Calculated properties

EAM (force field) run on CoPtPdNi in Cmmm, +1% uniaxial strain along [001] finished: energy relative to the unstrained cell = 0.627 meV/atom, uniaxial stress, positive in tension = 1.543 GPa
DFT (PBEsol) run on Mg2Pb3S4Se in Imm2, strained +0.75% in shear between [001] and [100] finished: energy relative to the unstrained cell = 0.172 meV/atom, shear stress = 0.318 GPa
DFT (PBE) run on NaSr3BiO6 in R-3c, -1.2% uniaxial strain along [1-100] finished: energy relative to the unstrained cell = 0.752 meV/atom, uniaxial stress, positive in tension = -1.126 GPa
DFT (LDA) run on InAlMgO4 in R3m, strained +3% in shear between [11-20] and [0001] finished: energy relative to the unstrained cell = 2.131 meV/atom, shear stress = 2.071 GPa
PET-MAD-S 1.6 (machine-learned potential) run on TiTaNb2Co4 in Amm2, -0.8% uniaxial strain along [001] finished: energy relative to the unstrained cell = 0.515 meV/atom, uniaxial stress, positive in tension = -1.529 GPa
PET-OMat-S (machine-learned potential) run on ordered In0.25Ga0.75P0.75As0.25 in Cm, -3% equibiaxial strain in (001) finished: energy relative to the unstrained cell = 16.67 meV/atom, mean in-plane stress, positive in tension = -4.038 GPa
DFT (LDA) run on ordered Sn0.5Ge0.5Se in R-3m, under uniaxial strain of +1.5% in the [1-100] direction finished: energy relative to the unstrained cell = 1.288 meV/atom, uniaxial stress, positive in tension = 1.151 GPa
DFT (PBEsol) run on LaNi3 in R-3m, +2% uniaxial strain along [1-100], other dimensions held finished: energy relative to the unstrained cell = 3.256 meV/atom, uniaxial stress, positive in tension = 3.607 GPa
r2SCAN+D3(BJ) run on anatase (TiO2), +1% equibiaxial strain in (001) finished: energy relative to the unstrained cell = 2.175 meV/atom, mean in-plane stress, positive in tension = 3.113 GPa
SevenNet-l3i5 (machine-learned potential) run on Sn3Ge3N8 in P-6, -1% biaxial strain in the (0001) plane finished: energy relative to the unstrained cell = 2.240 meV/atom, mean in-plane stress, positive in tension = -2.393 GPa
MACE-MPA-0 (machine-learned potential) run on L21 MnNi2Sn, under uniaxial strain of -2% in the [110] direction finished: energy relative to the unstrained cell = 1.371 meV/atom, uniaxial stress, positive in tension = -1.446 GPa
DFT (PBE) run on BaSrHfTiO6 in Pmmm, +1% biaxial strain in the (001) plane, other dimensions held finished: energy relative to the unstrained cell = 2.994 meV/atom, mean in-plane stress, positive in tension = 3.715 GPa
HSEsol run on ordered W0.5Mo0.5O3 in P4mm, under uniaxial strain of +0.8% in the [100] direction (remark: doubtful: it includes the strain energy of another functional's geometry) finished: energy relative to the unstrained cell = 2.728 meV/atom
DFT (PBEsol) run on LaYTa2O8 in C2, -1.6% biaxial strain in the (100) plane finished: energy relative to the unstrained cell = 6.074 meV/atom, mean in-plane stress, positive in tension = -4.576 GPa
PET-OMat-S (machine-learned potential) run on ordered Ge0.625Si0.375 in P3m1, +3% equibiaxial strain in (0001), other strain components zero finished: energy relative to the unstrained cell = 20.78 meV/atom, mean in-plane stress, positive in tension = 4.593 GPa
SevenNet-0 (machine-learned potential) run on SrFeCO2 in P4/mmm, -1.5% uniaxial strain along [001] finished: energy relative to the unstrained cell = 3.532 meV/atom, uniaxial stress, positive in tension = -6.695 GPa
PET-MAD-S 1.6+D3(BJ) (machine-learned potential) run on tetrarooseveltite (BiAsO4), +2% equibiaxial strain in (001) finished: energy relative to the unstrained cell = 7.765 meV/atom, mean in-plane stress, positive in tension = 4.892 GPa
DFT (PBEsol) run on hexagonal Rb3Sb in P6_3/mmc, under uniaxial strain of -4.5% in the [1-100] direction finished: energy relative to the unstrained cell = 5.427 meV/atom, uniaxial stress, positive in tension = -0.844 GPa
MACE-MPA-0 (machine-learned potential) run on ordered In0.75Ga0.25Sb0.25As0.75 in R3m, -1% equibiaxial strain in (0001) finished: energy relative to the unstrained cell = 1.919 meV/atom, mean in-plane stress, positive in tension = -1.046 GPa
SevenNet-0 (machine-learned potential) run on GeSi2N4 in P2_1/m, under uniaxial strain of -0.5% in the [001] direction finished: energy relative to the unstrained cell = 0.237 meV/atom, uniaxial stress, positive in tension = -1.337 GPa
MACE-MPA-0 (machine-learned potential) run on In2AlP2As in Imm2, under uniaxial strain of -2% in the [010] direction finished: energy relative to the unstrained cell = 2.714 meV/atom, uniaxial stress, positive in tension = -1.727 GPa
DFT (PBE) run on LuGaO3 in P63/mmc, -0.5% biaxial strain in the (0001) plane finished: energy relative to the unstrained cell = 0.564 meV/atom, mean in-plane stress, positive in tension = -1.251 GPa
PET-OMat-S (machine-learned potential) run on ordered W0.5Mo0.5N in P3m1, -3% equibiaxial strain in (0001), other strain components zero finished: energy relative to the unstrained cell = 53.85 meV/atom, mean in-plane stress, positive in tension = -30.21 GPa
MACE-MPA-0 (machine-learned potential) run on LaScB2O6 in R-3, under uniaxial strain of -1.5% in the [11-20] direction finished: energy relative to the unstrained cell = 1.174 meV/atom, uniaxial stress, positive in tension = -2.036 GPa